Calculated properties

compound; system; theory; remark; electron-impact ionization rate coefficient (Maxwellian electrons, kT = 2 eV) [m³/s]; electron-impact ionization rate coefficient (Maxwellian electrons, kT = 3 eV) [m³/s]; electron-impact ionization rate coefficient (Maxwellian electrons, kT = 5 eV) [m³/s]; electron-impact ionization rate coefficient (Maxwellian electrons, kT = 10 eV) [m³/s]
gaseous InF3(thf); name: trifluoro(tetrahydrofuran)indium; binary-encounter-Bethe (BEB) theory on G0W0 levels//ωB97X-D3(BJ); not checked against measurements; 1.2e-16; 1.6e-15; 1.5e-14; 9.7e-14
gaseous ZnPh; name: phenylzinc; binary-encounter-Bethe (BEB) theory on G0W0 levels//ωB97X-D3(BJ); not checked against measurements; 9.8e-16; 5.9e-15; 3.1e-14; 1.4e-13